Calculated properties

## Ta4VN5 (#187), neutral vacant vanadium site, pure-element reservoirs, 40-atom supercell
r²SCAN results
energy of formation: 4.0 eV

## Al2CO(110) surface (#122), 6.2 Å slab
HSEsol results
E_vac − E_CBM: 3.7 eV

## Ge2Mg2SeS2Te (#8)
mBJ results
reciprocal of the direction-averaged inverse hole effective mass: 0.327 mₑ
median optical excitation energy: 3.592 eV

## ZrSHCl (#160), neutral vacant chlorine site, cell size N_atoms = 28
r2SCAN+D3(BJ) results
theoretical max. energy gap near E_F: 0.671 eV
theoretical E_LUMO − E_HOMO: 0.544 eV

## Cd5S3Te2 (#44)
r2SCAN+D3(BJ)-ATM results
theoretical direct gap E_g,dir: 0.729 eV

## HfNi2Si2 (#139), lead replacing hafnium, 1 out of 5
HSE results
density of states within about 0.4 eV of the Fermi energy: 0.324 states/eV per atom

## AcLaS4 (#8)
HSE results
theoretical bandgap: 3.0 eV

## MoRu5Al4 (#123), silicon replacing aluminum (8-fold site), 1 out of 16
r²SCAN results
density of states within about 0.4 eV of the Fermi energy: 0.629 states/eV per atom

## In3AsSb2 (P1), Ga substituting for In (next to 3 As, 2 In and 1 Sb), 1 in 18
GGA-PBEsol results
density of states within about 0.4 eV of the Fermi energy: 0.357 states/eV per atom

## Sc2InAl2N5(010) surface (#44), 4.4 Å slab
HSE results
ionisation energy: 4.6 eV

## Ti2MoWGe4Si4 (#21)
LDA results
density of states within about 0.4 eV of the Fermi energy: 0.383 states/eV per atom

## SnSi2Ge3 (#4)
LDA results
theoretical max. energy gap near E_F: 0.349 eV
theoretical E_LUMO − E_HOMO: 0.349 eV

## TiTa2Nb5 (#139), zirconium replacing titanium, 1 out of 4
rev-vdW-DF2 results
density of states within about 0.4 eV of the Fermi energy: 1.506 states/eV per atom

## AuAgCu2(110) surface (#47), 8.8 Å slab
r2SCAN+SOC results
surface energy γ: 1.2 J m⁻²

## MgIrZn2(100) surface (#119), 5.6 Å slab
GGA-PBEsol results
remark: doubtful
density of states within about 0.2 eV of the Fermi energy: 0.415 states/eV per atom

## La2CoZnBi (#123), neutral bismuth on the cobalt site, cell size N_atoms = 30
GGA-PBEsol results
average outward displacement of the defect's nearest neighbors: 0.246 angstrom
largest displacement of a host atom: 0.258 angstrom

## YFeB(100) surface (#129), 12.3 Å slab
HSE results
net magnetic moment μ: 0.6 μB/atom

## HfFe4Ni (F-43m)
RPA@PBEsol results
remark: doubtful: it includes the strain energy of another functional's geometry
formation energy from the elements: -0.1 eV per atom

## Sr4Sb2O (I4mm)
AM05 results
m_e*: 0.20 mₑ

## Ti5C4O (Immm), (001) surface, 7.6 Å film
HSE results
work function Φ: 3.5 eV

## In5NAs3Sb (#160), tellurium replacing antimony, 1 out of 4
r²SCAN results
density of states within about 0.4 eV of the Fermi energy: 0.071 states/eV per atom

## Y2GeCl2 (#166), two-dimensional (2D) nanosheet, 2 ML
HSE06+D3 results
mean nearest-neighbor separation: 2.821 angstrom
height difference Δz between the highest and lowest atoms: 15.75 angstrom
mean layer spacing: 9.418 angstrom

## HfVGe (P4/nmm)
r2SCAN+SOC results
remark: doubtful: it includes the strain energy of another functional's geometry
formation energy from the elements: -0.7 eV per atom

## BaTaRuAs2 (I-4m2), Si substituting for As, 1 in 10
HSE results
substitution energy: 0.8 eV

## Sc3HfO (#8)
HSE results
formation energy from the elements: -1.2 eV per atom

## CaGa3Al (#107), zinc replacing aluminum, 1 out of 9
r2SCAN+D3(BJ) results
remark: doubtful
density of states within about 0.4 eV of the Fermi energy: 0.223 states/eV per atom

## Cs2SeF4Cl2(101) surface (#87), 17.4 Å slab
GGA-PBEsol results
surface energy γ: 0.1 J m⁻²

## CeOs2Si2(100) surface (#139), 4.2 Å slab
SevenNet-0 (machine-learned potential) results
surface energy γ: 1.4 J m⁻²

## Ti3WNi2(110) surface (#123), 8.7 Å slab
EAM (force field) results
surface energy γ: 1.7 J m⁻²

## TaMoS3Te (#10), two-dimensional (2D) nanosheet, layer count 1
HSE results
remark: doubtful: it includes the strain energy of another functional's geometry
formation energy from the elements: -0.9 eV per atom

## Y3NbRu4 (#123), neutral vacant ruthenium site (9-fold site), cell size N_atoms = 32
BEEF-vdW results
density of states within about 0.4 eV of the Fermi energy: 0.648 states/eV per atom

## MgPd2As, (001)-oriented slab, ~8 Å thick, indexed on the ordered crystal's axes, outermost Mg replaced by Zn
HSE12s results
density of states within about 0.2 eV of the Fermi energy: 0.385 states/eV per atom